First-principles data

[MS-B86bl] L21 TaCo2Ga, (110) surface, t_film = 8.3 Å (remark: doubtful: it includes the strain energy of another functional's geometry): γ_surf = 2.53 J m⁻²
[DFT (LDA)] La3ScO6 (Amm2), (010) surface, 18.7 Å film (remark: doubtful: it includes the strain energy of another functional's geometry): γ_surf = 1.73 J m⁻²
[DFT-r2SCAN] FeCo2 (C2/m), (001) surface, t_film = 4.0 Å (remark: doubtful: it includes the strain energy of another functional's geometry): γ_surf = 2.45 J m⁻²
[DFT-PBEsol] BaPt2Sb2 (C2/m), (110) surface, t_film = 19.1 Å: γ_surf = 0.69 J m⁻²
[DFT-PBEsol] ZrNb3Al2C2 (P3m1), (11-20) surface, t_film = 4.7 Å: γ_surf = 2.62 J m⁻²
[optPBE-vdW] MoCo3 (Pmmn), (100) surface, 4.0 Å film (remark: doubtful: it includes the strain energy of another functional's geometry): γ_surf = 2.58 J m⁻²
[DFT-HSE06] LiAgC2 (P-6m2), (11-20) surface, 5.6 Å film: γ_surf = 0.25 J m⁻²
[DFT-PBEsol] Cd2HgTe3 (Imm2), (010) surface, t_film = 6.9 Å: γ_surf = 0.29 J m⁻²
[DFT-r2SCAN] AgTeI (C2/m), (100) surface, 10.9 Å film: γ_surf = 0.12 J m⁻²
[EAM (force field)] Ta5WMo6 (Immm), (001) surface, t_film = 6.8 Å: γ_surf = 2.17 J m⁻²
[vdW-DF-cx] Ba5Ca (P4/mmm), (101) surface, 13.7 Å film (remark: doubtful: it includes the strain energy of another functional's geometry): γ_surf = 0.74 J m⁻²
[PET-OMat-S (machine-learned potential)] CeNi2Si2 (I4/mmm), (100) surface, t_film = 8.0 Å: γ_surf = 1.50 J m⁻²
[DFT-r2SCAN] Ir8Pt (I4/mmm), (100) surface, t_film = 16.3 Å: γ_surf = 3.15 J m⁻²
[PET-MAD-S 1.6 (machine-learned potential)] Ca3Ag2F8 (P2/m), (100) surface, t_film = 13.3 Å: γ_surf = 0.40 J m⁻²
[optB88-vdW] BaCa2P2 (P-3m1), (10-11) surface, t_film = 3.6 Å (remark: doubtful: it includes the strain energy of another functional's geometry): γ_surf = 0.62 J m⁻²
[PET-MAD-S 1.6 (machine-learned potential)] CuTeSe (P213), (001) surface, 6.3 Å film: γ_surf = 0.15 J m⁻²
[r2SCAN+rVV10] Zr4MnRh3 (P4/mmm), (110) surface, t_film = 6.8 Å (remark: doubtful: it includes the strain energy of another functional's geometry): γ_surf = 1.80 J m⁻²
[DFT (LDA)] NiCuZnAl (P4mm), (110) surface, t_film = 4.1 Å (remark: doubtful: it includes the strain energy of another functional's geometry): γ_surf = 1.74 J m⁻²
[DFT-r2SCAN] Co2Pt2Ni3 (I4/mmm), (001) surface, t_film = 12.2 Å: γ_surf = 1.72 J m⁻²
[HISS] Fe3Pt2Ni (P4/mmm), (110) surface, t_film = 5.6 Å (remark: doubtful: it includes the strain energy of another functional's geometry): γ_surf = 1.79 J m⁻²
[DFT-HSE06] MnPtGe (P-6m2), (11-20) surface, 6.4 Å film (remark: doubtful: it includes the strain energy of another functional's geometry): γ_surf = 1.21 J m⁻²
[r2SCAN+SOC] Sr2GaSbP (P21/m), (010) surface, t_film = 4.4 Å (remark: doubtful: it includes the strain energy of another functional's geometry): γ_surf = 0.65 J m⁻²
[r2SCAN+SOC] LaRh2 (P63/mmc), (10-10) surface, 9.3 Å film (remark: doubtful: it includes the strain energy of another functional's geometry): γ_surf = 1.46 J m⁻²
[DFT-PBEsol] Sc2Cu2Zn (P4/mbm), (100) surface, 7.0 Å film: γ_surf = 1.57 J m⁻²
[DFT (LDA)] BaIrRh2In4 (R-3m), (10-10) surface, t_film = 3.9 Å (remark: doubtful: it includes the strain energy of another functional's geometry): γ_surf = 1.26 J m⁻²
[PET-MAD-S 1.6 (machine-learned potential)] Sc5Sb4S (I4/mmm), (100) surface, 4.0 Å film: γ_surf = 0.86 J m⁻²
[DFT-HSE06] CuBiO2 (C2/m), (010) surface, t_film = 7.2 Å: γ_surf = 0.23 J m⁻²
[DFT-PBEsol] Sc3Si (Pnma), (001) surface, t_film = 8.4 Å: γ_surf = 1.48 J m⁻²
[MACE-MPA-0+D3(BJ) (machine-learned potential)] Ga3AlBAs5 (Imm2), (100) surface, t_film = 7.7 Å: γ_surf = 0.76 J m⁻²
[SOGGA] MoPd2 (Cmcm), (100) surface, t_film = 8.2 Å (remark: doubtful: it includes the strain energy of another functional's geometry): γ_surf = 2.74 J m⁻²
[vdW-DF3-opt2] TiSe2 (Fd-3m), (001) surface, 10.0 Å film: γ_surf = 0.55 J m⁻²
[r2SCAN+rVV10] avogadrite (potassium borofluoride), (100) surface, t_film = 4.3 Å: γ_surf = 0.27 J m⁻²